Computed values

At the r2SCAN level, cubic GaCoMo (#216) shows an a of 5.581 Å, a crystallographic density D_x of 8.581 g/cc, a mean nearest-neighbor separation of 2.417 Å and a minimum atomic pair distance r_min of 2.417 Å.
At the HSE06 level, Ru incorporated on the Ge sublattice (RuGe) in tetragonal Mg₂GeO₄ (#141) (1-in-4 replacement) shows an a of 5.865 Å, a c of 8.297 Å, a mean distance between the dopant and its 4 nearest neighbours of 1.891 Å and a lattice volume change on a per-atom basis of 1.953 %.
According to r2SCAN, Se substituting for As (site 5 of 8) in InGa3Al4As8 (Cm) (1 in 24) has an a of 7.050 Å, a b-axis length of 4.069 Å, a c of 26.51 Å, a mean distance between the dopant and its 4 nearest neighbours of 2.566 Å and a lattice volume change on a per-atom basis of 0.776 %.
At the r2SCAN level, cubic Sc₇Y (#225) shows an a of 9.406 Å.
At the r2SCAN level, trigonal Sn₈Cu₃Au₅ (#156) shows an a of 4.281 Å and a c of 21.45 Å.
At the r2SCAN level, rhombohedral ordered ZnS₀.₇₅Te₀.₂₅ (#160) shows an a of 3.943 Å and a c of 38.66 Å.
According to r2SCAN+D3(BJ), As incorporated on the Te sublattice (AsTe) (site 5 of 5) in trigonal SnZr₄Se₅Te₅ (#156) (1-in-15 replacement) has an a of 3.884 Å, a c of 32.31 Å, a mean distance between the dopant and its 3 nearest neighbours of 2.672 Å and a lattice volume change on a per-atom basis of -1.046 %.
According to r2SCAN, rhombohedral ZnAu₄LaMg₂ (#166) has an a of 4.529 Å, a c of 27.19 Å, a crystallographic density D_x of 10.73 g/cc, a mean nearest-neighbor separation of 2.795 Å and a minimum atomic pair distance r_min of 2.712 Å.